| compound | space group | system | theory | remark | isotropic part of the zinc-67 hyperfine coupling [MHz] | b(⁶⁷Zn) (hyperfine convention A∥ = a + 2b) [MHz] |
|---|---|---|---|---|---|---|
| wurtzite ZnO | P63mc | Ag on Zn's site, charge +1, spin 1, about Cs symmetry, nucleus: Zn with 4 O at 1.95 to 2.01 Å, 3.41 Å from the atom with the most spin, mean of 2 alike | r2SCAN on HSE06 geometries | the isotropic part lacks core polarization | -5.77 | -0.76 |